{"compound": "low-density a-InGaZnO₄ (ρ = 4.75 g/cm³)", "system": "O atom (bonded to 2 In and 1 Zn; to 3 In without the defect; 2.48 Å from the defect) at interstitial H (charge -1; as a hydroxyl; nearest metals Ga at 2.4 Å, In at 2.5 Å, Zn at 2.7 Å, In at 2.9 Å and In at 3.0 Å)", "method": "r2SCAN meta-GGA", "remark": "such values missed their lab check; a learned potential made the glass; metals trap two of the electrons, and in HSE06 such forms are almost never as stable as charge +1", "C_Q(¹⁷O) [MHz]": 4.89, "quadrupole asymmetry parameter η": 0.81}